atomic H adsorbed on Rh(111) precovered with 3.0 CH2CHCH2 per nm², 1.01 nm² cell by rev-vdW-DF2 => shortest bond from adsorbate H to surface Rh 1.85 Å
inverse perovskite Sc3InN, DFT-r2SCAN optimised crystal structure by r2SCAN + Boltzmann transport with a constant mean free path (remark: not checked against measurements) => transverse orbital magnetoresistance Δρ/ρ (averaged over three axes, with field times mean free path at 100 T nm) 0.19 %, transverse orbital magnetoresistance Δρ/ρ (averaged over three axes, with field times mean free path at 1000 T nm) 9.5 %, longitudinal orbital magnetoresistance Δρ/ρ (averaged over three axes, with field times mean free path at 100 T nm) 0.026 %, longitudinal orbital magnetoresistance Δρ/ρ (averaged over three axes, with field times mean free path at 1000 T nm) 0.82 %
OH-terminated α-cristobalite SiO2(101) with 4.9 single Si-OH groups per nm², band of the O-H stretch of OH bonded to Si (the higher in wavenumber of 2 such; 2 modes per cell) at the reacting site after the step Hf-O-H* + HfCl4 → Hf-O-HfCl3* + HCl (earlier: HfCl4 binds at O-H and loses Cl as HCl, then H2O replaces the grafted group's Cl with OH, releasing HCl (three times)), cell area 1.6 nm² by rev-vdW-DF2 (remark: not checked against measurements; the product may have lower forms) => infrared intensity (per cell, field normal to the surface) 14 km/mol
a shorted capacitor of polar (Pca21) Hf0.5Zr0.5O2 (111) between Ru(0001) electrodes, 6 cation planes thick, ordered alloy, hcp Ru strained to fit the film, abrupt single-domain model, polarization counted from cubic fluorite, with Si in place of all the outermost cations at its top interface, at the bottom electrode by TASK on r2SCAN+rVV10 geometries (remark: the same calculation in r2SCAN+rVV10 missed its lab check; includes any change in the interface's bonding) => change in the electron barrier on polarization switching (pointing away from the electrode minus toward it) -0.15 eV
an isolated pair of neutral Sc and Ni atoms, lowest electronic state found, spin-unrestricted by scalar-relativistic r2SCAN => net number of unpaired spins (1.1 Å apart) 1, net number of unpaired spins (1.2 Å apart) 1, net number of unpaired spins (1.3 Å apart) 1, net number of unpaired spins (1.4 Å apart) 1, net number of unpaired spins (1.5 Å apart) 1, net number of unpaired spins (1.6 Å apart) 1
gaseous AgH, name: silver monohydride by ωB97X-D3(BJ) => Hirshfeld charge on the Ag atom 0.16 e, Hirshfeld charge on the H atom -0.16 e
aqueous conversion of [CoF3(OH)(H2O)2]⁻ (octahedral, singlet) to [CoF3(OH)(H2O)]⁻ (trigonal bipyramidal, quintet), H₂O(l) used to balance the equation by ωB97M-V/SMD//B3LYP-D4 with no outer waters (remark: not checked against measurements; a species may have a lower form) => standard Gibbs energy change at 25 °C -18.9 kJ/mol
Langmuir–Hinshelwood reaction of NH3* with O* yielding NH2* and OH* on N-terminated epsilon-TaN(10-11) by harmonic transition-state theory on r2SCAN+rVV10//rev-vdW-DF2 (remark: the same calculation in rev-vdW-DF2 missed its lab check on barriers) => log10 of the forward rate constant in s⁻¹ (200 °C, per site at unit coverages) 3.9, log10 of the forward rate constant in s⁻¹ (300 °C, per site at unit coverages) 5.3, log10 of the forward rate constant in s⁻¹ (400 °C, per site at unit coverages) 6.3, log10 of the backward rate constant in s⁻¹ (300 °C, per site at unit coverages) 4.5
polar o-ZrO2 with 12.5% of the cations replaced by Yb and 3.12% of the O sites left vacant as compensation, no applied stress, random alloy modelled by one Zr28Yb4O62 SQS, single-domain, axis convention: 1 the longest axis, 3 parallel to P on the fluorite-referenced branch by r²SCAN (remark: not checked against measurements; functionals disagree widely) => piezoelectric constant d33,f of a clamped film (along c) -0.81 pm/V
gaseous PtF3⁻, anion of: platinum trifluoride by ωB97M-V//ωB97X-D3(BJ) => ground-state spin multiplicity 1
cubic boron monoarsenide (BAs) (F-43m, cubic), pure shear stress on the (111) plane in the [-1-12] direction by r²SCAN => true shear stress (at 21% shear strain) 27.5 GPa, true shear stress (at 24.5% shear strain) 29.8 GPa, true shear stress (at 25.8% shear strain) 30.1 GPa, true shear stress (at 28% shear strain) 29.5 GPa, true shear stress (at 31.5% shear strain) 23.3 GPa
amorphous In-Ga-O with In:Ga = 1:2, O atom (bonded to 1 In and 2 Ga; 3.49 Å from the defect) at an O vacancy (charge 0; the missing O was bonded to 1 In and 3 Ga; nearest metals In at 1.8 Å, Ga at 1.9 Å, Ga at 2.3 Å, Ga at 2.3 Å and Ga at 3.2 Å) by HSE06 on r2SCAN geometries (remark: such values missed their lab check; a learned potential made the glass) => quadrupole coupling C_Q of ¹⁷O 5.00 MHz